| formula | case | theory | remark | result |
|---|---|---|---|---|
| HCOOH(a) → COOH(a) + H(a) on Ru(10-15) precovered with 2.2 trimethylenemethane/nm² | 1.35 nm² cell, tmm: trimethylenemethane | r²SCAN+rVV10//rev-vdW-DF2 | the same calculation in rev-vdW-DF2 missed its lab check on clean surfaces' barriers; the layer has a lower arrangement that the search missed; the barrier may be too high, as the path starts above the reactants' lowest state; counts from the reactant's rearranged layer; the top may be too high, as its layer is in a higher form than the reactant's; the search may have missed a lower arrangement of the layer; any barrier to entering the layer is left out | energy of the transition state relative to the gas-phase reactant -0.94 eV |
| dissociation of adsorbed CH3CH2OH into adsorbed CH3CHOH and H on PF3-precovered Mo(110) (3.6 PF3 per nm²) | periodic surface cell of 1.12 square nanometres | RPBE//rev-vdW-DF2 | any barrier to entering the layer is left out | energy of the transition state relative to the gas-phase reactant 0.58 eV |
| the reaction CH3CH2OH* → CH3CHOH* + H* on Rh(111) precovered with 3.0 CH2CHCH2 per nm² | 1.01 nm² cell | r²SCAN+rVV10//rev-vdW-DF2 | the same calculation in rev-vdW-DF2 missed its lab check on clean surfaces' barriers; any barrier to entering the layer is left out; the slab's lower magnetic state isn't used | energy of the transition state relative to the gas-phase reactant -0.06 eV |
| the reaction CH3OH* → CH3O* + H* on Ir(211) precovered with 9.1 CO per nm² | 1.09 nm² cell | r²SCAN+rVV10//rev-vdW-DF2 | the same calculation in rev-vdW-DF2 missed its lab check on clean surfaces' barriers; any barrier to entering the layer is left out | energy of the transition state relative to the gas-phase reactant 0.00 eV |
| SiH3N(CH3)2(ads) → N(CH3)2(ads) + SiH3(ads) on Si-terminated TiSi2(111) (C54 phase) precovered with 8.8×10¹⁴ Br atoms/cm² | periodic surface cell of 1.36 square nanometres | r²SCAN+rVV10//rev-vdW-DF2 | the same calculation in rev-vdW-DF2 missed its lab check on clean surfaces' barriers; the layer has a lower arrangement that the search missed; the surface itself rearranges; the layer rearranges into a higher form than its reference, and a lower one may exist; the search may have missed a lower arrangement of the layer; may include a further rebuilding of the surface; the layer is metastable; only an estimate, as no saddle converged | energy of the transition state relative to the gas-phase reactant 1.66 eV |
| decomposition of SiH4* to SiH3* + H* over silicon-terminated tetragonal MoSi2(112) with preadsorbed bromine (6.5 atoms/nm²) | periodic surface cell of 1.24 square nanometres | optB88-vdW//rev-vdW-DF2 | the same calculation in rev-vdW-DF2 missed its lab check on clean surfaces' barriers; the layer has a lower arrangement that the search missed; the surface itself rearranges; the layer rearranges into a higher form than its reference, and a lower one may exist | energy of the transition state relative to the gas-phase reactant 0.38 eV; energy of the transition state less that on the clean surface, both relative to the gas 0.11 eV |